First-principles data

formula & system & theory & remark & isotropic component of the ⁶⁹Ga hyperfine coupling tensor [MHz] & principal hyperfine parameter Aii(⁶⁹Ga), smallest by absolute value [MHz] & principal ⁶⁹Ga hyperfine coupling constant of intermediate magnitude [MHz] & ⁶⁹Ga hyperfine coupling Azz (largest-magnitude principal value) [MHz] \\
\hline
underdense amorphous InGaZnO₄ of density 4.75 g/cm³ & Ga atom (neighbours O at 1.82, 1.85, 1.89 and 1.90 Å; nearest metal In at 3.02 Å; 4.72 Å from the defect) at an O vacancy (charge +1; the missing O was bonded to 2 In and 1 Zn; nearest metals In at 2.1 Å, Zn at 2.5 Å, In at 2.5 Å, Ga at 3.1 Å and Ga at 3.6 Å) & LAK on r2SCAN geometries & not checked against measurements; a learned potential made the glass; the isotropic part lacks core polarization; this form is never the stable one in HSE06 & 55.3 & 52.8 & 53.4 & 59.6 \\